Computed values

| Formula | Space group | Case | Functional | Remark | Formation energy [eV] |
|---|---|---|---|---|---|
| ZnO | F-43m, No. 216 | neutral missing O atom, oxygen-rich, 32 atoms/cell | LDA | doubtful: it includes the strain energy of another functional's geometry | 5.14 |